Computed values

BSE on r²SCAN predicts that ZnGeAsP (I212121) has a P K-edge XLD of 0.12 Mb and a BSE depth of the lowest-energy P K-edge XAS peak below the CBM of 0.2 eV.

BSE on r²SCAN gives IrP3O9 (P-1) a P K-edge XLD of 0.87 Mb and a BSE depth of the lowest-energy P K-edge XAS peak below the CBM of -0.1 eV.